Computed values

rVV10 gives Sn5SSe9 [No. 156] a theoretical minimum direct band gap of 0.375 eV.

optB88-vdW gives GeCO4 [No. 82] an electron effective mass m* of 0.64 m_0.

GGA-PBEsol gives Zr4TiO5 [No. 12] a volume of 12.6 Å³/atom.

B3PW91 gives Pd2Se3 [No. 63] a theoretical minimum direct band gap of 1.374 eV and a median optical transition energy E_med of 3.820 eV.

HSE predicts that SrSnO3 [No. 74] ((100) in-plane biaxial strain of +2%) has an a of 5.645 Å, a unit cell dimension b of 8.212 Å, a lattice parameter c of 5.871 Å, a calculated density of 6.207 g/cm^3, a mean nearest-neighbor separation of 2.168 Å and a distance from oxygen to the closest atom in its first coordination shell of 2.062 Å. Measurements on unstrained SrSnO3 (perovskite, Pnma) find a density of 6.434 g/cm³ (from unit-cell volume).

r²SCAN gives Ba6Ni5S15 [No. 155] a calculated density of 4.453 g/cm^3, a mean nearest-neighbor separation of 2.479 Å, an a of 11.68 Å, a lattice parameter c of 15.12 Å and a mean first-shell distance ⟨R⟩ for the S site of 2.318 Å.

GGA-PBEsol predicts that chalcopyrite ZnSiP2 ((001) in-plane biaxial strain of -0.8%) (remark: doubtful) has an electron effective mass m* of 0.31 m_0. Measurements on unstrained ZnSiP2 (I-42d) find an electron mass of 0.11 m_e (300 K, Hall effect).

PET-MAD-S 1.6 (machine-learned potential) gives Sc3C2 [P-3m1] (remark: doubtful: it relaxed to a cell whose proportions differ from the given one's by over 8%) a volume of 15.5 Å³/atom.

LDA predicts that Pb2ZnO2Cl2 [No. 12] has a m_h* (harmonic average over directions) of 0.988 m_0.

r2SCAN+D3(BJ) predicts that C7H11NO4 [No. 4] has a distance from nitrogen to the closest atom in its first coordination shell of 1.333 Å and a maximum first-shell N–neighbour separation r_max of 1.466 Å.

HSE predicts that NaCl-type SrO ((110) plane strained biaxially by +3%, remaining dimensions unchanged) has a theoretical E_g of 4.70 eV. Measurements on unstrained SrO (Fm-3m) find a band gap of 5.7 eV.

r2SCAN+D3(BJ) gives Sr2CaCl6 [No. 71] a volume of 26.9 Å³/atom.

HSE gives PbZnTe2 [Amm2] a DOS near E_F (about ±0.2 eV) of 0.344 states/eV per atom.

GGA-PBEsol predicts that TaNbCo4 [P-3m1] has a DOS near E_F (about ±0.4 eV) of 1.428 states/eV per atom, a spin polarization P close to the Fermi level of -5.73 % and a highest spin magnetic moment among all atomic sites of 0.436 μB.

HSE gives Ca2ZnSeO6 [No. 148] a ΔE_f of -1.87 eV per atom.

GGA-PBEsol gives Cs2NaYbI6 [No. 225] a volume of 43.3 Å³/atom.

LDA+U gives CuInSbTe4 [Imma] a theoretical E_g of 0.00 eV.

MS-PBEl gives MgZnSn2As4 [No. 39] (remark: doubtful: it includes the strain energy of another functional's geometry) a ΔE_f of -0.22 eV per atom.

LDA predicts that YFeB [No. 129] (external pressure of 4 GPa) (remark: doubtful) has a volume of 14.1 Å³/atom.

GGA-PBEsol predicts that SrOsFeO6 [No. 162] (remark: not the ground state) has a spin polarization P close to the Fermi level of -22.76 % and a highest spin magnetic moment among all atomic sites of 2.158 μB.

MS1 gives BaMoSe3 [No. 194] (external pressure of 2 GPa) a volume of 25.4 Å³/atom.

r²SCAN gives Eu2MgZnAl6 [No. 21] ((100) in-plane biaxial strain of +1.5%) a volume of 21.8 Å³/atom.

N12-SX gives CsInSe3 [No. 9] (in the CsAlSe3 lattice) a theoretical minimum direct band gap of 2.717 eV.

PET-OMat-S (machine-learned potential) gives HfTi2Pt4Sb4 [No. 39] an isotropic shear modulus μ (Hill approximation) of 49.16 GPa, a Young's modulus (Voigt–Reuss–Hill average) of 129.0 GPa, a maximum zone-centre phonon frequency ω_max of the modelled cell of 256.7 cm-1, a relative energy E_rel (reference: I-42m ordering) of -2.888 meV atom⁻¹, a Poisson's ratio from the Hill-averaged bulk and shear moduli of 0.312 and a polycrystalline P-wave velocity of 4.149 km/s.

r²SCAN predicts that CuIn3Sb2Te2 [No. 115] has an a of 4.547 Å, a lattice parameter c of 12.68 Å, a calculated density of 5.742 g/cm^3 and a mean nearest-neighbor separation of 2.741 Å.

GGA-PBEsol gives Pb6S5Se [No. 12] (under uniaxial strain of -0.8% in the [100] direction) a volume of 26.1 Å³/atom.

rev-vdW-DF2 predicts that NbSe2 [No. 186] has a DOS near E_F (about ±0.4 eV) of 0.741 states/eV per atom.

PET-MAD-S 1.6 (machine-learned potential) gives Cs2Rb2HgSb2 [R-3m] (+2% biaxial strain in the (0001) plane) a volume of 54.2 Å³/atom.

r²SCAN gives Sr4RhAg3 [R-3m] an elastic stiffness coefficient c33 of 61.08 GPa, an elastic stiffness coefficient c44 of 16.43 GPa, a Poisson's ratio from the Hill-averaged bulk and shear moduli of 0.310, a polycrystalline P-wave velocity of 3.135 km/s, a polycrystalline shear wave velocity of 1.645 km/s and a Debye temperature from elastic wave velocities of 180.8 K.

Stillinger-Weber (force field) gives Cd4Se2STe [No. 1] (P1 configuration, 60% heteroatomic pairs) a volume of 28.4 Å³/atom.

r²SCAN gives NaLuTe2 [No. 166] a compression modulus of 34 GPa.

SevenNet-0 (machine-learned potential) gives Co2PtNiN [No. 123] (external pressure of 10 GPa) an elastic stiffness coefficient c44 of 72.84 GPa, a Poisson's ratio from the Hill-averaged bulk and shear moduli of 0.358, a polycrystalline P-wave velocity of 5.641 km/s, a polycrystalline shear wave velocity of 2.655 km/s and a Debye temperature from elastic wave velocities of 410.1 K.